[PBE] příbramite (CuSbSe2) (Pnma), (010) surface, 10.1 Å film: surface energy = 0.2 J/m2
[PET-OMAD-S (machine-learned potential)] Al6AsP2Sb3 (Cm), (010) surface, 18.6 Å film: surface energy = 0.6 J/m2
[MACE-MPA-0 (machine-learned potential)] tetragonal SrAl4(100) (I4/mmm, #139), 8.8 Å thick layer: surface energy = 0.8 J/m2
[PBE] alumotantite (aluminum orthotantalate), (010) facet, 17.1 Å thick layer: surface energy = 1.2 J/m2
[PBE] tetragonal barium zirconium oxide (BaZrO3) (I4/mcm, #140), (100) facet, 9.0 Å thick layer: surface energy = 1.1 J/m2
[PET-OMat-S (machine-learned potential)] cubic LiCa2Mg(110) (Fm-3m, #225), 5.6 Å thick layer: surface energy = 0.4 J/m2
[CHGNet 0.3.0 (machine-learned potential)] rock-salt NaCl (Fm-3m), (001) surface, 8.4 Å film: surface energy = 0.1 J/m2 [experiment: surface energy = 0.3 J/m² ((001) face, extrapolated to 0 K, cleavage or contact angle)]
[LDA] hexagonal Ti3Se4(0001) (P6_3/m, #176), 3.6 Å thick layer (remark: doubtful: it includes the strain energy of another functional's geometry): surface energy = 0.7 J/m2
[PBE] zinc blende ZnSe(110) (F-43m, #216), 16.2 Å thick layer: surface energy = 0.3 J/m2 [experiment: surface energy = 0.6 J/m² ((110) face, fracture energy, fracture experiments)]
[PBE+D3(BJ)] wurtzite copper monochloride(11-20) (P6_3mc, #186), 3.8 Å thick layer (remark: doubtful: it includes the strain energy of another functional's geometry): surface energy = 0.4 J/m2
[PET-MAD-S 1.6 (machine-learned potential)] tetragonal Rb4HCl3(110) (P4/mmm, #123), 6.5 Å thick layer: surface energy = 0.1 J/m2
[MACE-MPA-0 (machine-learned potential)] Pb3CdTe4 (R-3m), (11-20) surface, 9.0 Å film: surface energy = 0.1 J/m2
[LDA (VWN)] tetragonal Ti2NbN3(001) (I4/mmm, #139), 12.8 Å thick layer (remark: doubtful: it includes the strain energy of another functional's geometry): surface energy = 1.9 J/m2
[PBE] rhombohedral Ti2CN(11-20) (R-3m, #166), 4.5 Å thick layer: surface energy = 3.3 J/m2
[PBE] hexagonal Ti3Pb(0001) (P6_3/mmc, #194), 9.5 Å thick layer (remark: doubtful: it includes the strain energy of another functional's geometry): surface energy = 1.3 J/m2
[r2SCAN] orthorhombic iron diboride (FeB2) (Pnma, #62), (100) facet, 9.6 Å thick layer: surface energy = 2.8 J/m2
[PBEsol] orthorhombic Ru3NiPt2Al6(010) (Cmmm, #65), 12.8 Å thick layer: surface energy = 2.0 J/m2
[PBE] hexagonal WCu5(10-10) (P6_322, #182), 11.6 Å thick layer (remark: doubtful: it includes the strain energy of another functional's geometry): surface energy = 2.0 J/m2
[WC] Ag (R-3m), (11-20) surface, 7.2 Å film (remark: doubtful: it includes the strain energy of another functional's geometry): surface energy = 1.1 J/m2 [experiment: Ag (Fm-3m): mean surface energy = 1.14 J/m² (crystal-vapour)]
[PBE+D4] FeB-type lanthanum monosilicide(010), 4.0 Å thick layer (remark: doubtful: it includes the strain energy of another functional's geometry): surface energy = 1.1 J/m2
[CHGNet 0.3.0 (machine-learned potential)] orthorhombic IrCoNiSi6(100) (Imm2, #44), 5.7 Å thick layer: surface energy = 0.9 J/m2
[MACE-MPA-0 (machine-learned potential)] orthorhombic TiMo(010) (Cmmm, #65), 9.2 Å thick layer: surface energy = 2.2 J/m2
[PBE+D3] orthorhombic silver sesquioxide (Ag2O3) (Fdd2, #43), (010) facet, 6.5 Å thick layer (remark: doubtful: it includes the strain energy of another functional's geometry): surface energy = 1.3 J/m2
[SevenNet-l3i5 (machine-learned potential)] Ba2YTaO6 (Fm-3m), (110) surface, 6.0 Å film: surface energy = 1.2 J/m2
[r2SCAN] Hf2ZrWC4 (C2/m), (010) surface, 4.8 Å film (remark: doubtful: it includes the strain energy of another functional's geometry): surface energy = 3.4 J/m2
[PW91] orthorhombic ZrTiSi2(010) (Pmc2_1, #26), 15.4 Å thick layer (remark: doubtful: it includes the strain energy of another functional's geometry): surface energy = 2.2 J/m2
[MACE-MPA-0 (machine-learned potential)] B2 TiZn(110) (Pm-3m, #221), 10.9 Å thick layer: surface energy = 1.7 J/m2
[MACE-MPA-0 (machine-learned potential)] TiNbGe4 (Amm2), (010) surface, 5.6 Å film: surface energy = 1.7 J/m2
[rigid-ion Morse (force field)] antiferrodistortive strontium titanium trioxide(100), 8.3 Å thick layer (remark: doubtful): surface energy = 1.6 J/m2
[PBE] L12 AuPd3(111) (Pm-3m, #221), 11.3 Å thick layer (remark: doubtful: it includes the strain energy of another functional's geometry): surface energy = 1.2 J/m2
[r2SCAN+rVV10] rhombohedral InGa2AlSb4(11-20) (R3m, #160), 4.4 Å thick layer (remark: doubtful: it includes the strain energy of another functional's geometry): surface energy = 0.5 J/m2
[r2SCAN] tetragonal Ta2Co(101) (I4/mcm, #140), 3.9 Å thick layer (remark: doubtful: it includes the strain energy of another functional's geometry): surface energy = 3.0 J/m2